Calculated properties

Crystal & Symmetry & Method & Remark & Surface energy γ [J/m^2] \\
\hline
(10-11) Bi$_4$CuSnIr$_7$Se$_{11}$ surface & No. 146 & r²SCAN+rVV10 & may be polar & 1.32 \\
(010) β-NaFeO2-type ZnGeN$_2$ surface & - & r²SCAN+rVV10 & - & 2.10 \\